Ru(cyclo[CH2CHCHCHCHCH])(cymene) adsorbed on Ru(10-15), cymene: p-cymene by r2SCAN+rVV10//rev-vdW-DF2 (remark: the same calculation in rev-vdW-DF2 missed its lab check) -> ΔEf (vs. Ru(s), CH4(g), H2(g)) 11.58 eV
flake-C13 adsorbed on Mo(110), flake-C13: three fused rings of six bare carbon atoms, around one that they share by optB88-vdW//rev-vdW-DF2 (remark: the same calculation in rev-vdW-DF2 missed its lab check) -> formation energy relative to CH4(g) and H2(g) 17.36 eV
chlorine interstitial (Cl_i) in amorphous InGaZnO4, at a site where it rests at charge -1 as a chloride ion, with Cl bonded to In at 2.50 Å, Ga at 2.58 Å, Ga at 2.68 Å, Fermi level at the conduction band minimum, against ½Cl2 by HSE06 (remark: a learned potential made the glass; not checked against measurements; one site in one model; includes a lasting rearrangement of the glass) -> E_f (q = -1) -0.63 eV